SiO2(101) surface in the α-cristobalite phase with a silanol number of 4.9 OH/nm² (single silanols), etch step (*O)3Hf(OH) + HCl(g) → (*O)3HfCl + H2O(g) (HCl replacing OH; Hf in place of the reacting Si atom), 1.63 nm² cell by r2SCAN+rVV10 -> length of the new Hf-Cl bond in the product 2.35 Å